Calculated properties

[DFT (r2SCAN)] Er₂OsIr in No. 123, (210) slab: surface energy = 1.73 J/m2